{"compound": "RbAuSeS", "space_group": "Pmc2_1", "method": "r2SCAN meta-GGA", "theoretical energy band gap [eV]": 1.26}
{"compound": "HfZnAl2", "space_group": "I4/mmm", "system": "on the lattice of TaZnAl2", "method": "HSE06 hybrid DFT", "electronic DOS in a window of about ±0.2 eV centered on the Fermi energy [states/eV per atom]": 0.477, "average v_F [10⁵ m/s]": 6.201}
{"compound": "KLi4NBr2", "space_group": "R-3m", "method": "MACE-MPA-0 (machine-learned potential)", "lowest ω_opt(Γ) (< 0 if imaginary) [cm-1]": 72.13}
{"compound": "TiMoRu2", "space_group": "Cmcm", "method": "DFT (PBEsol)", "mean atomic volume [Å3/atom]": 14.3}